* CaHg4F10 (#87): DFT (r2SCAN) electron mass (in the ab plane) 0.41 m_e, electron mass (along c) 0.40 m_e
* CaFeO2Cl (C2/m): r2SCAN+U electron mass (along a) 21 m_e, electron mass (along b) 40 m_e
* C14H24O2 (#4): r2SCAN+rVV10 electron mass (at 3° from the normal to the bc plane) 28 m_e, electron mass (along b) 40 m_e
* K3Pr2DyTe6 (#12): r2SCAN+rVV10 electron mass (along a) 0.42 m_e, electron mass (along b) 0.42 m_e, electron mass (normal to the ab plane) 0.72 m_e